Computed values

When Co3RuB5 (space group P-1) is calculated with r2SCAN (remark: the magnetic order is undecided), the maximum magnetic moment on an individual atom is 0.66 μB, the saturation magnetization is 0.00 T, the magnitude of the spin polarisation P at the Fermi energy is 22 % and the ferromagnetic stabilization energy relative to the lowest competing magnetic order is -16 meV per magnetic atom. When rhodium dioxide (RhO$_2$) (space group I4/m) is calculated with r2SCAN+rVV10 (remark: the magnetic order is undecided), the maximum magnetic moment on an individual atom is 0.33 μB, the saturation magnetization is 0.00 T, the magnitude of the spin polarisation P at the Fermi energy is 0.00 % and the ferromagnetic stabilization energy relative to the lowest competing magnetic order is -1 meV per magnetic atom. When Ca$_2$FeOsO$_6$ (space group Cm) is calculated with r2SCAN+U, the maximum magnetic moment on an individual atom is 3.86 μB, the saturation magnetization is 0.00 T and the ferromagnetic stabilization energy relative to the lowest competing magnetic order is -184 meV per magnetic atom. We ran r2SCAN+U on La$_3$WO$_7$ (space group P2$_1$/m) and found that its maximum magnetic moment on an individual atom is 0.41 μB, its saturation magnetization is 0.00 T and its ferromagnetic stabilization energy relative to the lowest competing magnetic order is -48 meV per magnetic atom. We ran r2SCAN+U on VCrRbO3F3 (space group P3, No. 143) (remark: the magnetic order is undecided) and found that its maximum magnetic moment on an individual atom is 2.38 μB, its saturation magnetization is 0.25 T and its ferromagnetic stabilization energy relative to the lowest competing magnetic order is 0.0 meV per magnetic atom. We ran r2SCAN+U on BeNiO$_2$ (space group P3m1) and found that its maximum magnetic moment on an individual atom is 1.62 μB, its saturation magnetization is 0.00 T and its ferromagnetic stabilization energy relative to the lowest competing magnetic order is -4 meV per magnetic atom. When SrCuO$_3$ (space group Pm-3m) is calculated with r2SCAN (remark: the magnetic order is undecided), the maximum magnetic moment on an individual atom is 0.12 μB, the saturation magnetization is 0.07 T, the magnitude of the spin polarisation P at the Fermi energy is 48 % and the ferromagnetic stabilization energy relative to the lowest competing magnetic order is 2 meV per magnetic atom. We ran r2SCANh on PbNiMn2O6 (space group R-3, #148) (remark: the magnetic order is undecided) and found that its maximum magnetic moment on an individual atom is 2.54 μB, its saturation magnetization is 0.00 T and its ferromagnetic stabilization energy relative to the lowest competing magnetic order is -46 meV per magnetic atom. We ran r2SCAN on Ba$_2$Fe$_4$OS$_5$ (space group P2$_1$) and found that its maximum magnetic moment on an individual atom is 3.11 μB, its saturation magnetization is 0.00 T and its ferromagnetic stabilization energy relative to the lowest competing magnetic order is -156.6 meV per magnetic atom. When FePdP (space group P-62m) is calculated with r2SCAN, the maximum magnetic moment on an individual atom is 3.02 μB, the saturation magnetization is 0.29 T, the magnitude of the spin polarisation P at the Fermi energy is 29 % and the ferromagnetic stabilization energy relative to the lowest competing magnetic order is -111.2 meV per magnetic atom. We ran r2SCAN on Y$_{11}$Fe$_{12}$C$_{18}$ (space group I-43m) (remark: the magnetic order is undecided) and found that its maximum magnetic moment on an individual atom is 1.51 μB, its saturation magnetization is 0.02 T, its magnitude of the spin polarisation P at the Fermi energy is 20 % and its ferromagnetic stabilization energy relative to the lowest competing magnetic order is -16 meV per magnetic atom. We ran r2SCAN+U on PbMnGeO$_5$ (space group Pbam) and found that its maximum magnetic moment on an individual atom is 2.57 μB, its saturation magnetization is 0.00 T and its ferromagnetic stabilization energy relative to the lowest competing magnetic order is -20 meV per magnetic atom. We ran r2SCAN on chromium dioxide (CrO$_2$) (space group Pbcn) and found that its maximum magnetic moment on an individual atom is 1.87 μB, its saturation magnetization is 0.84 T, its magnitude of the spin polarisation P at the Fermi energy is 100 % and its ferromagnetic stabilization energy relative to the lowest competing magnetic order is 62 meV per magnetic atom. When CrO2 (P42/mnm) is measured, the saturation magnetisation is 0.65 T (293 K). We ran r2SCAN+U on MnCrVO6 (space group P-1) and found that its maximum magnetic moment on an individual atom is 2.71 μB, its saturation magnetization is 0.00 T and its ferromagnetic stabilization energy relative to the lowest competing magnetic order is -1 meV per magnetic atom. When TlMnAuO$_5$ (space group Pbam) is calculated with r2SCAN+U, the maximum magnetic moment on an individual atom is 2.51 μB, the saturation magnetization is 0.00 T and the ferromagnetic stabilization energy relative to the lowest competing magnetic order is -23 meV per magnetic atom. When MnPdO$_4$ (space group P2$_1$/c) is calculated with r2SCAN+U, the maximum magnetic moment on an individual atom is 2.57 μB, the saturation magnetization is 0.00 T and the ferromagnetic stabilization energy relative to the lowest competing magnetic order is -25 meV per magnetic atom. When FeAu$_2$RhO$_4$ (space group R-3m) is calculated with r2SCAN+U, the maximum magnetic moment on an individual atom is 3.99 μB, the saturation magnetization is 0.00 T and the ferromagnetic stabilization energy relative to the lowest competing magnetic order is -10 meV per magnetic atom. We ran r2SCAN on NiAs-type vanadium phosphide (space group P6$_3$/mmc) and found that its maximum magnetic moment on an individual atom is 1.14 μB, its saturation magnetization is 0.00 T, its magnitude of the spin polarisation P at the Fermi energy is 0.00 % and its ferromagnetic stabilization energy relative to the lowest competing magnetic order is -61 meV per magnetic atom. When LiMgV$_4$N$_6$ (space group P6$_3$22) is calculated with r2SCAN, the maximum magnetic moment on an individual atom is 0.30 μB, the saturation magnetization is 0.00 T, the magnitude of the spin polarisation P at the Fermi energy is 0.00 % and the ferromagnetic stabilization energy relative to the lowest competing magnetic order is -6 meV per magnetic atom. We ran r2SCAN+U on Y2CrTaO7 (space group Imma) (remark: the magnetic order is undecided) and found that its maximum magnetic moment on an individual atom is 2.47 μB, its saturation magnetization is 0.26 T and its ferromagnetic stabilization energy relative to the lowest competing magnetic order is -1 meV per magnetic atom. We ran HSE06 on Na$_5$VS$_4$ (space group Pbca) (remark: the magnetic order is undecided) and found that its maximum magnetic moment on an individual atom is 1.70 μB, its saturation magnetization is 0.10 T and its ferromagnetic stabilization energy relative to the lowest competing magnetic order is 0.0 meV per magnetic atom. When Hf$_4$NiSi (space group P4/mcc) is calculated with r2SCAN (remark: the magnetic order is undecided), the maximum magnetic moment on an individual atom is 0.05 μB, the saturation magnetization is 0.05 T and the magnitude of the spin polarisation P at the Fermi energy is 9 %. When Fe$_5$Co$_4$Al (space group R-3m) is calculated with r2SCAN, the maximum magnetic moment on an individual atom is 2.93 μB, the saturation magnetization is 2.01 T, the magnitude of the spin polarisation P at the Fermi energy is 26 % and the ferromagnetic stabilization energy relative to the lowest competing magnetic order is 69 meV per magnetic atom. We ran r2SCAN+rVV10 on K6Hf2ZrTe6Cl3 (space group P-31m) and found that its maximum magnetic moment on an individual atom is 0.69 μB, its saturation magnetization is 0.00 T, its magnitude of the spin polarisation P at the Fermi energy is 0.00 % and its ferromagnetic stabilization energy relative to the lowest competing magnetic order is -16 meV per magnetic atom.